Computed values

In diffusion by exchange with a vacancy in RuSi (Pm-3m) (on the Ru sublattice, in a pair with one Ru vacancy) was studied in optB86b-vdW on r²SCAN geometries (remark: the same calculation in r2SCAN missed its lab check; may not be converged with the cell's size), where its activation energy for diffusion with a frozen-in vacancy concentration equals 2.88 eV.
Within RPBE on r²SCAN geometries, V migration by the vacancy mechanism in ScAl (Pm-3m) (on Sc's site, paired with a vacancy of Sc) (remark: the same calculation in r2SCAN missed its lab check; the whole cell distorts, so it may depend on the cell's size; an upper bound) is found to have an activation energy for diffusion with a frozen-in vacancy concentration of 1.17 eV.
Mg diffusion by exchange with a vacancy in NbSi2 (P6222) (on the Si sublattice, in a pair with one Si vacancy) was studied in r2SCAN meta-GGA (remark: this method missed its lab check), where its activation energy for diffusion with a frozen-in vacancy concentration equals 0.82 eV.